Computed values

formula; space group; theory; mean atomic volume [Å3/atom]
Ti-Au compound Ti2Au; I4/mmm; DFT-HSE06; 16.9